First-principles data

According to DFT-r2SCAN, substitutional S on the Co site at the Σ3 (112)[1$\bar{1}$0] symmetric tilt grain boundary in CoSi$_2$ (fluorite structure) (Co-site substitution at the site of greatest compression, GB area per solute 1.04 nm²) (remark: not checked against measurements) has an E$_{seg}$ relative to a substitutional site in bulk CoSi$_2$ (negative if bound) of 0.65 eV.